First-principles data

Crystal  System  Functional  Remark  Surface-normal component of the infrared intensity per cell [km/mol]
α-cristobalite SiO2(101) slab bearing 4.9 single silanols (≡Si-OH) per square nanometer of surface  band of the torsion of OH bonded to Si (mixed with the bend of OH bonded to Ta; the higher in wavenumber of 2 such; one mode per cell) at the reacting site before the step Ta-O-H* + HfCl4 → Ta-O-HfCl3* + HCl (earlier: TaCl5 binds at O-H and loses Cl as HCl, then H2O replaces the grafted group's Cl with OH, releasing HCl (four times)), computational cell 1.6 nm² in area  rev-vdW-DF2  not checked against measurements  27